First-principles data

With r2SCAN meta-GGA, we obtain for MnAg6Pt2 [Immm] (remark: doubtful: it includes the strain energy of another functional's geometry) a formation energy of -0.05 eV/atom.

With HSE06 hybrid DFT, we obtain for CdO [I4/m] a formation energy of -0.96 eV/atom. As measured, CdO (Fm-3m) has a formation enthalpy of -261.1 kJ/mol.